Calculations on an O atom (bonded to 2 Ga and 1 Zn at 1.85 to 2.00 Å) in underdense amorphous InGaZnO4 of density 4.75 g/cm³ (no defects, quench #6) with r²SCAN with semicore states (remark: such values missed their lab check; a learned potential made the glass) yield a quadrupole coupling C_Q of ¹⁷O of 4.80 MHz.